First-principles data

With PET-MAD-S 1.6 (machine-learned potential), we obtain for Ag2Cu3In in P-62m an atomic volume of 15 Å³ per atom.